compound & symmetry & system & theory & remark & result \\
\hline
rhombohedral CdZnSe2 & R3m & point defect F_{Se}, site 3a at 0 0 0.62 & hybrid DFT (HSE06) & further charges may be stable & (+1/-1) thermodynamic transition level above the valence band edge 1.62 eV; (+1/-1) thermodynamic transition level below the conduction band edge 0.11 eV \\
zinc-blende GeSi & - & point defect Ga_{Ge} & r²SCAN with HSE06 band edges & - & acceptor ionization energy (0/-1) 0.03 eV; (0/-1) thermodynamic transition level below the conduction band edge 1.07 eV \\
monoclinic SrGaTaO5 & C2/c & point defect N_{O}, site 8f at 0.1 0.2 0.6 & DD-RSH-CAM & - & (+3/+2) thermodynamic transition level above the valence band edge 2.20 eV; (+3/+2) thermodynamic transition level below the conduction band edge 4.61 eV; acceptor ionization energy (0/-1) 3.16 eV; (0/-1) thermodynamic transition level below the conduction band edge 3.65 eV \\
alpha-Al2O3 & R-3c & Ca on Al's site next to Mg on Al's site & hybrid DFT (HSE06) & - & acceptor ionization energy (0/-1) 1.28 eV; (0/-1) thermodynamic transition level below the conduction band edge 6.83 eV; (-1/-2) thermodynamic transition level above the valence band edge 1.79 eV; (-1/-2) thermodynamic transition level below the conduction band edge 6.32 eV \\